DFT results

With r2SCAN+rVV10, we obtain for TiBi in No. 129 a shear modulus of elasticity of 10 GPa and an elastic modulus of 28 GPa.
Calculations on Fe13Ge2 in No. 12 with r²SCAN yield a shear modulus of elasticity of 78 GPa and an elastic modulus of 201 GPa.
With r²SCAN, we obtain for Hf2ZrN in No. 166 a shear modulus of elasticity of 78 GPa and an elastic modulus of 198 GPa.
With r²SCAN, we obtain for KBa2Bi3O9 in No. 164 a shear modulus of elasticity of 72 GPa and an elastic modulus of 181 GPa.
With r²SCAN, we obtain for Y7MoNi8Bi8 in No. 216 a shear modulus of elasticity of 46 GPa and an elastic modulus of 117 GPa.
Calculations on Zn2SnS4 in No. 121 with r2SCAN+rVV10 yield a shear modulus of elasticity of 26 GPa and an elastic modulus of 64 GPa.
Calculations on BaPd2Al3 in No. 63 with r2SCAN+rVV10 yield a shear modulus of elasticity of 45 GPa and an elastic modulus of 115 GPa.
Calculations on Ba3Pb2S7 in P21/c with r2SCAN+rVV10 yield a shear modulus of elasticity of 14 GPa and an elastic modulus of 37 GPa.
Calculations on CaY2Ge4O12 in No. 67 with r²SCAN yield a shear modulus of elasticity of 61 GPa and an elastic modulus of 158 GPa.
Calculations on LaNi4Sb3O12 in No. 1 with r2SCAN+U+rVV10 yield a shear modulus of elasticity of 69 GPa and an elastic modulus of 176 GPa.
Calculations on ordered AuTe0.5S0.5 in No. 8 with r²SCAN yield a shear modulus of elasticity of 10 GPa and an elastic modulus of 26 GPa.
Calculations on Mg18Hg17BeS36 in No. 5 with r²SCAN yield a shear modulus of elasticity of 18 GPa and an elastic modulus of 49 GPa.